DFT results

compound, system, method, remark, "equivalent single-line IR intensity of the bleach (peak-height basis, per cell) [km/mol]"
Si(001)-2×1 with all other surface sites capped by H, "loss peak (mostly the Ge-H stretch of GeH bonded to three Si) in the infrared difference spectrum (after less before, reacting groups only, field normal to the surface, 20 cm-1 line width) of the step I* + H* → HI(g) (at facing atoms of two dimer rows (Si-I and Ge-H)), 2.4 nm² supercell", r²SCAN+rVV10, "not checked against measurements; this method's intensities are noisy on Si and Ge, and weak ones by twofold or more; the product may have lower forms", 20